Calculated properties

Calculations on the (110) surface plane of Sc8PdCu2 [C2/m, monoclinic] (8.9 Å film) with HSE06 yield a N(E) within ~0.2 eV of E_F of 0.831 states/eV per atom. With SG4, we obtain for CsRbNbCl4Br2 [I-4m2, tetragonal] a N(E) within ~0.4 eV of E_F of 0.810 states/eV per atom and a ΔE_mix vs. I4/mmm Rb2NbCl4Br2 and I4/mmm Cs2NbCl4Br2 of 1.386 meV/atom. Calculations on MgZrNi2Bi2 [I-42d, tetragonal] with r²SCAN+rVV10 yield an E_form of -0.42 eV/atom. With mBEEF, we obtain for W incorporated on the Ta sublattice in HfZrTa2Ge2 [I4mm, tetragonal] (1 in 10) (remark: doubtful: it includes the strain energy of another functional's geometry) a substitution energy E_sub of 0.34 eV. Calculations on Cd incorporated on the Ca sublattice (4-fold site) in Ca3SnF2 [Cmcm, orthorhombic] (1 in 12) with LDA yield a computed widest band gap in the vicinity of the Fermi level of 0.526 eV and a computed HOMO-LUMO gap of 0.526 eV. Calculations on a neutral Ga vacancy (site 3 of 3) in MgLa2Au3Ga4 [P-4m2] (30-atom cell) with HSEsol yield a N(E) within ~0.4 eV of E_F of 0.419 states/eV per atom. Calculations on a neutral Te monovacancy in a sheet of SnTeS4 (36-atom cell, from the pure elements) with rev-vdW-DF2 (remark: doubtful: it includes the strain energy of another functional's geometry) yield a defect formation energy of 3.54 eV. With PET-OMAD-S (machine-learned potential), we obtain for BaAgSi [P63/mmc] a K_0 of 48 GPa. With HISS, we obtain for Cd incorporated on the Bi sublattice (8-fold site) in CaRhBi2 [P4/nmm, tetragonal] (1 in 16) a N(E) within ~0.4 eV of E_F of 0.447 states/eV per atom. Calculations on a neutral Cu vacancy in Ni9CuSi2 [P4/mmm] (48-atom cell) with PBEsol yield a N(E) within ~0.4 eV of E_F of 1.064 states/eV per atom, a spin polarisation of the electronic states near the Fermi level of -24.76 %, a cell spin magnetic moment of 9.291 μ_B and a maximum local spin moment of 0.510 μ_B. Calculations on a neutral Co monovacancy in RuIrCo [I4mm, tetragonal] (27-atom cell) with PBEsol yield a N(E) within ~0.4 eV of E_F of 1.241 states/eV per atom, a spin polarisation of the electronic states near the Fermi level of -3.39 % and a maximum local spin moment of 1.097 μ_B. With SG4, we obtain for a neutral In monovacancy in AgCu3In [P-1, triclinic] (30-atom cell, from the pure elements) (remark: doubtful: it includes the strain energy of another functional's geometry) a defect formation energy of 1.73 eV.